[DFT-r2SCAN] Mo3Ni2 (space group C2/m): volume = 13.5 Å³ per atom